Computed values

Q: What does r2SCAN on HSE06 geometries give for the C-C pair (C_N–C_N) in h-BN (at the measured lattice, charge -1, spin 1/2, about C2v symmetry, nucleus: B with 2 N at 1.45 to 1.46 Å and 1 C at 1.48 Å, 1.48 Å from the atom with the most spin, mean of 2 alike)?
A: The boron-11 quadrupole coupling constant (QCC) is 4.07 MHz and the spin density integrated over the atom's Voronoi cell is 0.033 electrons.